Calculated properties

| crystal | symmetry | theory | result |
|---|---|---|---|
| ZnAu₆Sb | C2/m | r2SCAN | number of electrons in occupied 5d states per Au atom 9.7; mean energy of the filled gold 5d states measured from the Fermi level -4.46 eV; number of electrons in occupied 3d states per Zn atom 10; mean energy of the filled zinc 3d states measured from the Fermi level -7.59 eV; number of electrons in occupied 5s states per Sb atom 1.9; mean energy of the filled antimony 5s states measured from the Fermi level -9.35 eV |
| PdCoSc₂C | P4/mmm | r2SCAN | number of electrons in occupied 2p states per C atom 3.5; mean energy of the filled carbon 2p states measured from the Fermi level -3.82 eV |
| (C₃H₅ON₂)(NO₃) | Cc | r²SCAN+rVV10 | number of electrons in occupied 2p states per C atom 2.7; band center ε_2p − E_VBM of occupied C states -4.90 eV; number of electrons in occupied 1s states per H atom 0.6; band center ε_1s − E_VBM of occupied H states -7.16 eV; number of electrons in occupied 2p states per O atom 4.5; band center ε_2p − E_VBM of occupied O states -3.35 eV |
| Hf4PtZn3 | Pmm2 | r2SCAN | number of electrons in occupied 5d states per Hf atom 3.3; mean energy of the filled hafnium 5d states measured from the Fermi level -2.03 eV; number of electrons in occupied 5d states per Pt atom 8.8; mean energy of the filled platinum 5d states measured from the Fermi level -4.37 eV; number of electrons in occupied 3d states per Zn atom 9.9; mean energy of the filled zinc 3d states measured from the Fermi level -7.38 eV |
| AmRbSe₄ | P4/nbm | r²SCAN+rVV10 | number of electrons in occupied 4p states per Rb atom 6.0; mean energy of the filled rubidium 4p states measured from the Fermi level -11.04 eV; number of electrons in occupied 6d states per Am atom 2.0; number of electrons in occupied 5f states per Am atom 6.5; mean energy of the filled americium 5f states measured from the Fermi level -0.61 eV; number of electrons in occupied 4p states per Se atom 4.4 |
| Sr2ScIr4Ge3 | P-4m2 | r2SCAN | number of electrons in occupied 4p states per Ge atom 3.0; mean energy of the filled germanium 4p states measured from the Fermi level -3.86 eV |
| C₈H₂₂N₂O₇ | P2₁ | r²SCAN+rVV10 | number of electrons in occupied 2p states per C atom 2.7; band center ε_2p − E_VBM of occupied C states -4.48 eV; number of electrons in occupied 1s states per H atom 0.6; band center ε_1s − E_VBM of occupied H states -5.41 eV; number of electrons in occupied 2p states per O atom 4.9; band center ε_2p − E_VBM of occupied O states -3.12 eV |
| CaLa5Mg6 | Cmmm | r2SCAN | number of electrons in occupied 5d states per La atom 2.8; mean energy of the filled lanthanum 5d states measured from the Fermi level -1.09 eV; number of electrons in occupied 4f states per La atom 0.1; mean energy of the filled lanthanum 4f states measured from the Fermi level -0.59 eV |
| Cu₂LuTmO₂Se₂ | P4mm | r2SCAN | number of electrons in occupied 5d states per Tm atom 1.3; band center ε_5d − E_VBM of occupied Tm states -4.67 eV; number of electrons in occupied 5d states per Lu atom 1.3; band center ε_5d − E_VBM of occupied Lu states -4.62 eV; number of electrons in occupied 4f states per Lu atom 14; band center ε_4f − E_VBM of occupied Lu states -4.47 eV |
| PrZr3F15 | R3m | r2SCAN | number of electrons in occupied 5d states per Pr atom 0.9; band center ε_5d − E_VBM of occupied Pr states -2.86 eV; number of electrons in occupied 4d states per Zr atom 1.4; band center ε_4d − E_VBM of occupied Zr states -2.94 eV; number of electrons in occupied 2p states per F atom 5.5; band center ε_2p − E_VBM of occupied F states -1.77 eV |
| Np₃PaCs₂O₁₂ | P1̄ | r²SCAN+U | number of electrons in occupied 6d states per Np atom 1.6; band center ε_6d − E_VBM of occupied Np states -3.78 eV; number of electrons in occupied 5f states per Np atom 3.6; band center ε_5f − E_VBM of occupied Np states -1.85 eV; number of electrons in occupied 2p states per O atom 4.5; band center ε_2p − E_VBM of occupied O states -2.72 eV |
| Y5AuSb2 | Pnma | r²SCAN+rVV10 | number of electrons in occupied 4d states per Y atom 2.1; mean energy of the filled yttrium 4d states measured from the Fermi level -2.03 eV; number of electrons in occupied 5d states per Au atom 9.4; mean energy of the filled gold 5d states measured from the Fermi level -5.37 eV; number of electrons in occupied 5s states per Sb atom 1.5; mean energy of the filled antimony 5s states measured from the Fermi level -9.95 eV |